When cubic LaPd₃(100) deposited on skutterudite IrAs₃(100) is calculated with r²SCAN+rVV10, the d_min (film–substrate) is 2.41 angstrom and the interface dipole potential step ΔV is -0.242 eV.